Computed values

According to LAK with a full core hole on r2SCAN geometries, an O atom (neighbours Ga at 1.83 Å (which has 4 O), Zn at 2.03 Å (5 O), In at 2.14 Å (5 O)) in amorphous In-Ga-Zn oxide (In:Ga:Zn = 1:3:2) (defect-free, quenched sample 6, 1 eV broadening, energy scale calibrated to ZnO's measured peak) (remark: not checked against measurements; a learned potential made the glass) has a peak cross-section of the O K-edge absorption (1st of 3 peaks) of 0.91 Mb, a peak cross-section of the O K-edge absorption (2nd of 3 peaks) of 0.80 Mb and a peak cross-section of the O K-edge absorption (3rd of 3 peaks) of 0.60 Mb.
At the r2SCAN with a full core hole level, an O atom (of a hydroxyl; neighbours Ga at 1.94 Å (which has 4 O), Zn at 2.19 Å (4 O), Zn at 2.21 Å (4 O); H at 0.989 Å; 0.99 Å from the defect) at interstitial H (charge +1; as a hydroxyl; nearest metals Ga at 2.4 Å, Ga at 2.6 Å, Zn at 2.7 Å, Zn at 2.9 Å and In at 3.2 Å) in InGaZnO₄ in a low-density amorphous state at 4.75 g/cm³ (smeared by 1 eV, energy axis anchored to the peak position measured for ZnO) (remark: not checked against measurements; a learned potential made the glass) shows a peak cross-section of the O K-edge absorption (1st of 3 peaks) of 1.13 Mb, a peak cross-section of the O K-edge absorption (2nd of 3 peaks) of 1.47 Mb and a peak cross-section of the O K-edge absorption (3rd of 3 peaks) of 1.22 Mb.
According to r2SCAN with a full core hole, an O atom (neighbours Ga at 1.83 Å (which has 4 O), Zn at 1.91 Å (4 O), Zn at 1.94 Å (4 O)) in amorphous GaZnO_x (Ga/Zn = 1/5) (non-defective cell, melt-quench realization 5, spectrum broadened by 1 eV, photon energies calibrated using the experimental ZnO peak) (remark: not checked against measurements; a learned potential made the glass) has a peak cross-section of the O K-edge absorption (1st of 3 peaks) of 0.80 Mb, a peak cross-section of the O K-edge absorption (2nd of 3 peaks) of 1.00 Mb and a peak cross-section of the O K-edge absorption (3rd of 3 peaks) of 0.52 Mb.
According to r2SCAN with a full core hole, an O atom (neighbours Ga at 1.89 Å (which has 3 O), Ga at 1.89 Å (4 O), Zn at 1.95 Å (4 O); 3.06 Å from the defect) at an O vacancy (charge 0; the missing O was bonded to 3 Ga; nearest metals Ga at 1.3 Å, Ga at 1.8 Å, Ga at 2.9 Å, Zn at 3.4 Å and Ga at 3.5 Å) in amorphous GaZnO_x (Ga/Zn = 2/1) (smeared by 1 eV, energy axis anchored to the peak position measured for ZnO) (remark: not checked against measurements; a learned potential made the glass; includes a lasting rearrangement of the glass) has a peak cross-section of the O K-edge absorption (1st of 4 peaks) of 1.05 Mb, a peak cross-section of the O K-edge absorption (2nd of 4 peaks) of 1.17 Mb, a peak cross-section of the O K-edge absorption (3rd of 4 peaks) of 0.40 Mb and a peak cross-section of the O K-edge absorption (4th of 4 peaks) of 0.41 Mb.
At the r2SCAN with half a core hole level, an O atom (neighbours Ga at 1.85 Å (which has 4 O), Zn at 2.04 Å (5 O), In at 2.10 Å (5 O)) in a-InGaZnO (In:Ga:Zn = 2:3:1) (lower-energy rearrangement of defect-free quenched sample 2, with a broadening of 1 eV, photon energies calibrated to the peak measured for ZnO) (remark: not checked against measurements; a learned potential made the glass) shows a peak cross-section of the O K-edge absorption (1st of 3 peaks) of 1.01 Mb, a peak cross-section of the O K-edge absorption (2nd of 3 peaks) of 0.93 Mb and a peak cross-section of the O K-edge absorption (3rd of 3 peaks) of 0.49 Mb.
According to LAK with a full core hole on r2SCAN geometries, an O atom (neighbours Zn at 1.93 Å (which has 4 O), Zn at 1.94 Å (4 O), Zn at 2.01 Å (5 O), Zn at 2.18 Å (5 O)) in amorphous In-Zn oxide (In:Zn = 1:5) (defect-free, quenched sample 2, 1 eV broadening, energy scale calibrated to ZnO's measured peak) (remark: not checked against measurements; a learned potential made the glass) has a peak cross-section of the O K-edge absorption (1st of 3 peaks) of 1.04 Mb, a peak cross-section of the O K-edge absorption (2nd of 3 peaks) of 1.00 Mb and a peak cross-section of the O K-edge absorption (3rd of 3 peaks) of 0.46 Mb.
At the r2SCAN with a full core hole level, an O atom (neighbours Ga at 1.84 Å (which has 4 O), Ga at 1.87 Å (4 O), Ga at 2.13 Å (6 O)) in amorphous In-Ga-Zn oxide (In:Ga:Zn = 1:4:1) (defect-free, quenched sample 8, 1 eV broadening, energy scale calibrated to ZnO's measured peak) (remark: not checked against measurements; a learned potential made the glass) shows a peak cross-section of the O K-edge absorption (1st of 4 peaks) of 1.19 Mb, a peak cross-section of the O K-edge absorption (2nd of 4 peaks) of 0.83 Mb, a peak cross-section of the O K-edge absorption (3rd of 4 peaks) of 0.69 Mb and a peak cross-section of the O K-edge absorption (4th of 4 peaks) of 0.38 Mb.
At the r2SCAN with a full core hole level, an O atom (neighbours Ga at 1.83 Å (which has 5 O), In at 2.03 Å (5 O), In at 2.14 Å (5 O)) in amorphous In-Ga oxide (In:Ga = 2:1) (defect-free, quenched sample 4, 1 eV broadening, energy scale calibrated to ZnO's measured peak) (remark: not checked against measurements; a learned potential made the glass) shows a peak cross-section of the O K-edge absorption (1st of 4 peaks) of 0.82 Mb, a peak cross-section of the O K-edge absorption (2nd of 4 peaks) of 0.93 Mb, a peak cross-section of the O K-edge absorption (3rd of 4 peaks) of 0.73 Mb and a peak cross-section of the O K-edge absorption (4th of 4 peaks) of 0.36 Mb.
At the r2SCAN with half a core hole level, an O atom (neighbours In at 2.04 Å (which has 5 O), In at 2.10 Å (6 O), In at 2.11 Å (6 O)) in amorphous In-Ga oxide (In:Ga = 1:1) (defect-free, quenched sample 5, 1 eV broadening, energy scale calibrated to ZnO's measured peak) (remark: not checked against measurements; a learned potential made the glass) shows a peak cross-section of the O K-edge absorption (1st of 2 peaks) of 0.79 Mb and a peak cross-section of the O K-edge absorption (2nd of 2 peaks) of 1.38 Mb.
According to r2SCAN with half a core hole, an O atom (neighbours Ga at 1.85 Å (which has 4 O), Ga at 1.90 Å (4 O), Zn at 1.94 Å (4 O); 2.88 Å from the defect) at an O vacancy (charge +2; the missing O was bonded to 1 Ga and 3 Zn; nearest metals Zn at 2.1 Å, Ga at 2.3 Å, Zn at 2.5 Å, Zn at 2.7 Å and Zn at 2.9 Å) in amorphous GaZnO_x (Ga/Zn = 1/2) (smeared by 1 eV, energy axis anchored to the peak position measured for ZnO) (remark: not checked against measurements; a learned potential made the glass; includes a lasting rearrangement of the glass) has a peak cross-section of the O K-edge absorption (the only peak) of 1.67 Mb.
At the LAK with a full core hole on r2SCAN geometries level, an O atom (neighbours In at 2.11 Å (which has 6 O), In at 2.12 Å (6 O), In at 2.14 Å (6 O), In at 2.34 Å (6 O)) in amorphous In-Ga oxide (In:Ga = 3:1) (defect-free, quenched sample 3, 1 eV broadening, energy scale calibrated to ZnO's measured peak) (remark: not checked against measurements; a learned potential made the glass) shows a peak cross-section of the O K-edge absorption (1st of 2 peaks) of 0.95 Mb and a peak cross-section of the O K-edge absorption (2nd of 2 peaks) of 0.86 Mb.
At the r2SCAN with half a core hole level, an O atom (neighbours Zn at 2.02 Å (which has 4 O), Ga at 2.07 Å (5 O), Zn at 2.10 Å (4 O), In at 2.21 Å (5 O); 3.83 Å from the defect) at an O vacancy (charge +2; the missing O was bonded to 4 Zn; nearest metals Zn at 2.0 Å, Zn at 2.1 Å, Zn at 2.1 Å, Zn at 2.3 Å and Ga at 3.3 Å) in a-InGaZnO (In:Ga:Zn = 5:1:6) (smeared by 1 eV, energy axis anchored to the peak position measured for ZnO) (remark: not checked against measurements; a learned potential made the glass) shows a peak cross-section of the O K-edge absorption (1st of 4 peaks) of 0.69 Mb, a peak cross-section of the O K-edge absorption (2nd of 4 peaks) of 0.86 Mb, a peak cross-section of the O K-edge absorption (3rd of 4 peaks) of 0.90 Mb and a peak cross-section of the O K-edge absorption (4th of 4 peaks) of 0.98 Mb.
According to r2SCAN with half a core hole, an O atom (neighbours In at 2.06 Å (which has 5 O), In at 2.10 Å (5 O), In at 2.15 Å (6 O)) in amorphous In-Zn oxide (In:Zn = 5:1) (defect-free, quenched sample 3, 1 eV broadening, energy scale calibrated to ZnO's measured peak) (remark: not checked against measurements; a learned potential made the glass) has a peak cross-section of the O K-edge absorption (1st of 3 peaks) of 0.88 Mb, a peak cross-section of the O K-edge absorption (2nd of 3 peaks) of 0.83 Mb and a peak cross-section of the O K-edge absorption (3rd of 3 peaks) of 0.88 Mb.
At the LAK with a full core hole on r2SCAN geometries level, an O atom (neighbours Ga at 1.78 Å (which has 4 O), Ga at 1.85 Å (5 O), Ga at 2.03 Å (5 O)) in amorphous In-Ga oxide (In:Ga = 1:5) (defect-free, quenched sample 3, 1 eV broadening, energy scale calibrated to ZnO's measured peak) (remark: not checked against measurements; a learned potential made the glass) shows a peak cross-section of the O K-edge absorption (1st of 4 peaks) of 1.06 Mb, a peak cross-section of the O K-edge absorption (2nd of 4 peaks) of 0.84 Mb, a peak cross-section of the O K-edge absorption (3rd of 4 peaks) of 0.70 Mb and a peak cross-section of the O K-edge absorption (4th of 4 peaks) of 0.43 Mb.
According to r2SCAN with a full core hole, the mean spectrum of 8 random O atoms in a-InGaZnO (In:Ga:Zn = 3:1:1) (non-defective cell, melt-quench realization 6, spectrum broadened by 1 eV, photon energies calibrated using the experimental ZnO peak) (remark: not checked against measurements; a learned potential made the glass) has a peak cross-section of the O K-edge absorption (1st of 2 peaks) of 1.10 Mb and a peak cross-section of the O K-edge absorption (2nd of 2 peaks) of 0.81 Mb.
According to r2SCAN with half a core hole, an O atom (neighbours Ga at 1.80 Å (which has 4 O), In at 2.10 Å (5 O), In at 2.31 Å (6 O)) in amorphous InGaO_x (In/Ga = 1/2) (non-defective cell, melt-quench realization 8, spectrum broadened by 1 eV, photon energies calibrated using the experimental ZnO peak) (remark: not checked against measurements; a learned potential made the glass) has a peak cross-section of the O K-edge absorption (1st of 3 peaks) of 0.99 Mb, a peak cross-section of the O K-edge absorption (2nd of 3 peaks) of 1.13 Mb and a peak cross-section of the O K-edge absorption (3rd of 3 peaks) of 0.53 Mb.